Simulation summary

Crystal	System	Theory	Result
first intermediate in the aqueous cleavage of the Ge-Si bond of Ge(SiH3)2(OH)-SiH3 (a cluster model of SiGe) by F⁻	3 further explicit waters, etchant at 1 mol/L, associative path; at this point: adduct	ωB97M-V/SMD//B3LYP-D4	Ge-Si Wiberg bond order (bond to the leaving group) 0.97; intrinsic atomic orbital charge on the central Ge 0.34 e; intrinsic atomic orbital charge on the leaving Si 0.44 e; Ge-F Wiberg bond order (new bond) 0.18
second TS in the Ge-Si bond-breaking reaction of the SiGe model cluster GeH(OH)2-SiH3 with OH⁻(aq)	3 further explicit waters, etchant at 1 mol/L, associative path; at this point: Ge-Si breaks	ωB97M-V/SMD//B3LYP-D4	Ge-Si Wiberg bond order (bond to the leaving group) 0.22; intrinsic atomic orbital charge on the central Ge 1.40 e; intrinsic atomic orbital charge on the leaving Si -0.27 e
second transition state in the aqueous oxidation of the Ge-Si bond of Ge(SiH3)F2-SiH3 (a cluster model of SiGe) by HO2⁻	3 further explicit waters, etchant at 1 mol/L, multistep oxidation; at this point: Si-O forms, Ge-Si breaks and Ge-O breaks	ωB97M-V/SMD//B3LYP-D4	Ge-Si Wiberg bond order (bond to the leaving group) 0.83; intrinsic atomic orbital charge on the central Ge 0.91 e; intrinsic atomic orbital charge on the leaving Si 0.53 e
the third transition state in the aqueous oxidation of the Ge-Si bond of Ge(SiH3)(OH)2-SiH3 (a cluster model of SiGe) by HOCl	3 further explicit waters, etchant at 1 mol/L, multistep oxidation; at this point: Ge-O forms, Ge-Si breaks and O-Cl breaks	ωB97M-V/SMD//B3LYP-D4	Ge-Si Wiberg bond order (bond to the leaving group) 0.70; intrinsic atomic orbital charge on the central Ge 0.73 e; intrinsic atomic orbital charge on the leaving Si 0.68 e; Ge-O Wiberg bond order (forming bond) 0.11